Simulation summary

Fe4ZnGa(110) slab (space group C2/m, no. 12), 10.5 Å film; DFT-HSE06; density of states within about 0.2 eV of the Fermi level 0.257 states/eV per atom; spin polarisation near the Fermi level -12.69 %
Pt2CuIn4(11-20) slab (space group R-3m, no. 166), 4.3 Å film; DFT-HSE06 (remark: doubtful: it includes the strain energy of another functional's geometry); surface energy 0.89 J/m²
NaCaCrH6 (space group F-43m, no. 216); optB86b-vdW; computed widest gap near the Fermi level 1.716 eV; computed gap between filled and empty levels 1.716 eV
MgLa2N2 (space group I4/mmm), (101) surface, 10.8 Å film; DFT-HSE06; density of states within about 0.2 eV of the Fermi level 0.385 states/eV per atom
W6Mo3Cr3C2N10 (space group Cm, no. 8); DFT-r2SCAN (remark: doubtful: the cells may be in different spin or electronic states, so their differences needn't come from the stated change); volume 9.6 Å³ per atom
ordered Mg0.5Cd0.5Se0.5Te0.5(11-20) slab (space group R3m, no. 160), 4.4 Å film; HISS+SOC; electron affinity 3.04 eV
Zr2S3 (space group P-31c), neutral S vacancy, 40-atom cell; DFT-PBEsol; density of states within about 0.4 eV of the Fermi level 0.464 states/eV per atom
V2MoRu3 (space group P4/mmm, no. 123), neutral Va(Mo), 24-atom cell; DFT-PBEsol; density of states within about 0.4 eV of the Fermi level 1.115 states/eV per atom
Hf2Rh2Au (space group P4/mbm, no. 127); DFT-PBEsol; bulk modulus 181 GPa
TaVB3 (space group Cmcm, no. 63), neutral B(V), 50-atom cell, from the pure elements; DFT-PBEsol; formation energy 4.73 eV
Ba3SeF3 (space group R-3, no. 148), Te(Se), 1 in 4; CAM-B3LYP (remark: doubtful); computed widest gap near the Fermi level 3.236 eV
Zr2TiPdNi3P4 (space group Pm, no. 6); PBEsol+DMFT; largest lasting moment of a d shell in the paramagnet 0.104 μB; largest instantaneous moment of a d shell 1.607 μB; mass enhancement of the quasiparticles 1.146
Y4Ir2Pd (space group R-3m, no. 166), Lu(Y) (7-fold site), 1 in 16; DFT-HSE06; substitution energy -0.14 eV
Ca4Pd2Au(0001) slab (space group R-3m, no. 166), 8.1 Å film; DFT-HSE06; computed band gap 0.00 eV
Fr2NaFeCl6(110) slab (space group Fm-3m, no. 225), 14.6 Å film; r2SCAN+rVV10; magnetic moment 0.50 μB per atom
CV2 (space group P-3m1, no. 164), Mg(V), 1 in 18; DFT-r2SCAN; lattice constant a 2.891 Å; lattice constant c 4.527 Å; mean distance from the doped site to its 3 nearest neighbours 2.182 Å; change in volume per atom 1.580 %